Computed values

When Pd on B's site in Al7BN8 [Cm] (an ordered alloy) is calculated with r²SCAN with HSE06 band edges (remark: less sure for a partly filled d or f shell; the host's gap may be too narrow), the (+/0) level relative to the valence band maximum is 1.27 eV, the (+/0) level's depth below the conduction band minimum is 3.81 eV, the (0/-) level relative to the valence band maximum is 2.16 eV, the (0/-) level's depth below the conduction band minimum is 2.92 eV, the (-/2-) level relative to the valence band maximum is 3.06 eV and the (-/2-) level's depth below the conduction band minimum is 2.02 eV.
When interstitial O in HfO2 [Pca21] (net spin 0 μB at charge +2 and 1 μB at charge +1, in a metastable form at charge +2) is calculated with r2SCAN (remark: one charge is never the lowest (negative U); one charge would lose its carrier to a band; the host itself traps this carrier about as well; this method missed its lab check), the (2+/+) level relative to the valence band maximum is -0.56 eV and the (2+/+) level's depth below the conduction band minimum is 5.50 eV.
When As_O in zincite (zinc(II) oxide) (net magnetization 0 μB (q = +5), 1 μB (q = +4), metastable geometry for q = +5) is calculated with HSE06 (remark: it has rearranged away from the named sites; one charge is never the lowest (negative U); the same atoms are lower as another defect; an unsure charge correction), the (5+/4+) level relative to the valence band maximum is 1.12 eV and the (5+/4+) level's depth below the conduction band minimum is 1.43 eV.
When a vanadium substitutional on yttrium in Al3YN4 [Cm, #8] (ordered alloy) is calculated with r²SCAN with HSE06 band edges (remark: less sure for a partly filled d or f shell; the host's gap may be too narrow; this method missed its lab check), the (2+/+) level relative to the valence band maximum is 1.68 eV, the (2+/+) level's depth below the conduction band minimum is 2.03 eV, the (+/0) level relative to the valence band maximum is 2.69 eV and the (+/0) level's depth below the conduction band minimum is 1.02 eV.